Q: What does PBEsol at r2SCAN's lattice give for the B_Al–Nᵢ complex in AlN (charge +2, Cs symmetry, local vibrational mode: the 3rd highest of 5)?
A: The harmonic vibrational wavenumber is 969 1/cm.

Task: estimate the rev-vdW-DF2 result for sub-surface interstitial nitrogen below tetragonal MoSi₂(110) with Mo/Si termination (N: 1.9 at./nm², strongest-binding site 2.15–4.3 Å deep) (remark: this method missed its lab check on pure metals).
Answer: energy change on absorbing one nitrogen atom from NH₃ gas, leaving 3/2 H₂ in the gas phase (negative if energy is released) 3.19 eV and energy with respect to surface-adsorbed N 3.63 eV

Task: estimate the r2SCAN molecular dynamics result for the recoil ejection of F from the surface of fluorinated α-phase Al₂O₃(0001), 15.3 bridging fluorine atoms per square nanometre (kick 50° from the outward normal at a random open azimuth to the outermost F, which has 2 F-Al bonds to the surface, 1.37 nm² cell at 0 K, single trajectory after a 13.18 eV recoil).
Answer: local moment μ_F (within atomic spheres, t = 67.16 fs) 0.39 μB

Q: What does LC-ωPBE-D3(BJ)/SMD//B3LYP-D4 give for the aqueous cleavage of the In-O bond of In(OH)₂(H₂O)-OSn(OH)₃ (a cluster model of an oxide of In, Ga, Zn or Sn, such as IGZO or ITO) by H₃PO₄ (1 M etchant, 3 more waters treated explicitly, bond from the metal to the incoming group forms first) (remark: this method missed its lab check; includes the metal's uptake of water; the metal may hold too few waters; forms with a further bridge, which can be much lower, were left out)?
A: The G_rel of the reactant complex (RC) at 25 °C, with the infinitely separated reactants set to zero is -108.8 kJ mol⁻¹, the relative Gibbs energy of TS1 (In-O formation, 25 °C, separated reactants taken as zero) is -105.4 kJ mol⁻¹, the Gibbs free energy change ΔG on going from the separated reactants to the second TS (In–O scission) at 25 °C is -96.3 kJ mol⁻¹ and the relative free energy of the product complex (PC) at 25 °C, with the sum of the isolated reactants set to zero is -109.7 kJ mol⁻¹.

Task: estimate the DFT (PBEsol) result for one S adatom on a single-layer h-BN sheet (remark: not checked against measurements).
Answer: energy of adsorption from the free atom (negative for stable adsorption) -1.168 eV

Q: What does HSE06 on r2SCAN+rVV10 geometries give for polar orthorhombic (Pca21) ZrO2 with Mg on 6.25% of the cation sites and compensating vacancies on 3.12% of the O sites (clamped to the polar phase's (001) plane at 0% biaxial strain, in its own lowest orientation, one quasi-random Zr30Mg2O62 cell) (remark: not checked against measurements; the polar phase is strongly distorted; the best-oriented polar phase is strongly distorted)?
A: The highest occupied level relative to that of the polar Pca2_1 film, aligned at the anions is 0.00 eV and the conduction band minimum relative to that of the polar Pca21 film (aligned at the anions) is -0.01 eV.

Task: estimate the r2SCAN ΔSCF on r2SCAN+rVV10 geometries result for a Hf atom (in C4H11HfO2; bonded to H and 2 O, and to 2 O of the surface) of the adsorbed product of the step O-Hf(OEt)3* → O-HfH(OEt)2* + MeCH=O (earlier: Hf(OEt)4 monomer binds at O-H and loses OEt as EtOH) on low-cristobalite SiO₂ (101) facet terminated by single silanols at 4.9/nm² (at a coverage of 0.61/nm²) (remark: its lab check passed, but had no case like this; its calibration, in a metal, may not carry over; the product may have lower forms; less sure for a transition metal in a compound).
Answer: Hf 4f7/2 binding energy (referenced to the vacuum level of the adsorbate-free surface, calibrated to one measured line) 21.86 eV

Q: What does DFT (r2SCAN) give for Sb migration by the interstitial mechanism in IrO2 (P42/mnm) (remark: not checked against measurements; a structure wasn't relaxed in its final electronic state)?
A: The diffusion barrier along [001] is 1.17 eV, the barrier to long-range 3D migration is 2.34 eV, the transition-state solution energy of Sb, highest saddle, vs. elemental bulk Sb is 6.10 eV, the true interstitial energy above the ground-state configuration on a host lattice site is 0.56 eV and the activation energy for migration as a true interstitial, with no stop on a host atom's site is 0.60 eV.

Task: estimate the optB88-vdW//rev-vdW-DF2 result for Al(N(CH₃)₂)3I* ⟶ Al(N(CH₃)₂)3* + I* over Al-terminated D023-ZrAl₃(110) (remark: this method puts whole depositions too far uphill).
Answer: reaction energy at infinite separation of the adsorbed species -0.56 eV

Task: estimate the r2SCAN ΔSCF on HSE06 geometries result for an O atom (bonded to 4 Ga at 1.97 to 2.19 Å; 0.1 Å from the defect's centre; 1.5 Å into the GaN from the interface at the Ga face (0001) of GaN) at an N vacancy (charge +1; 1.5 Å into the GaN from the interface at the Ga face (0001) of GaN) in a stack of Al₂O₃ on (0001)-oriented GaN (remark: atoms' shifts narrowly missed their lab check; one small model of the interface; the glass has partly ordered; includes a wider rearrangement of the stack; atoms move off their sites; includes this model's interface dipole).
Answer: O 1s core-electron binding energy shift (ΔCEBE), zeroed at the interior average of the amorphous Al₂O₃ film without the defect 0.21 eV

Task: estimate the r2SCAN+rVV10 result for a slab model of the orthorhombic Pca21 Hf₀.₅Zr₀.₅O₂ (011) surface (free-standing, 8 cation layers) (polar axis c, Hf and Zr in alternate planes, with 1 × (O added as a peroxide) on each face per 37 Å² cell, faces named by its polarization as cut) (remark: not checked against measurements; the film left that phase as it relaxed, and what it became depends on the search).
Answer: cation sublattice layer spacing L1–L2 (L1 at the positive face of the polarization P) 1.149 Å, cation sublattice layer spacing L2–L3 (L1 at the positive face of the polarization P) 2.501 Å, cation sublattice layer spacing L3–L4 (L1 at the positive face of the polarization P) 1.273 Å, cation sublattice layer spacing L4–L5 (L1 at the positive face of the polarization P) 2.408 Å, cation sublattice layer spacing L5–L6 (L1 at the positive face of the polarization P) 1.273 Å and cation sublattice layer spacing L6–L7 (L1 at the positive face of the polarization P) 2.501 Å

Task: estimate the rev-vdW-DF2 result for the band of the symmetric Ru-Ti stretch of Ti bonded to two Cl and four Ru (mixed with the symmetric Ti-Cl stretch of Cl bonded to Ru and Ti; one mode per cell) at the reacting site after the step TiCl3* → TiCl2* + Cl* (earlier: TiCl4 dissociates at its bond to Cl) on bare Ru(0001) (1.0 nm² cell) (remark: the product may have lower forms).
Answer: average length of the stretching bonds 2.441 Å

Task: estimate the r2SCAN with HSE06 band edges result for Ru on Mg's site in MgZnO2 (Pmc21) (an ordered alloy, with the pure elements as reservoirs) (remark: not checked against measurements).
Answer: formation energy for EF in the middle of the band gap 5.87 eV and ground-state defect charge for EF − EV = Eg/2 1 e

Q: What does rev-vdW-DF2 give for gaseous Sr2(C9H19N4)4 (C9H19N4 has SMILES CC(=CC(C)=NN(C)C)[N-]N(C)C) (from the crystal with space group P21/c, 2 formula units per primitive cell)?
A: The molecular dipole moment is 0.00 D, the mean Sr-N bond length is 2.631 Å and the mean Sr-C bond length is 3.131 Å.

Q: What does ωB97X-D3(BJ) give for gaseous Co(CO)(NO)(NMe3)⁺ (doublet, cation of: carbonyl(nitrosyl)(trimethylamine)cobalt)?
A: The ZPVE is 3.757 eV.

Task: estimate the r2SCAN+rVV10 on rev-vdW-DF2 geometries result for an ordered monolayer of the carboxylic acid C9H18O2 (R-COOH → RCOO* + ½ H2, R = octyl) on Re(0001) (clean surface) (5.08 molecules per square nanometre, with 1 in the computational cell) (remark: this kind of calculation missed its lab check; such changes were mostly too negative).
Answer: Φ_coated − Φ_uncoated -1.92 eV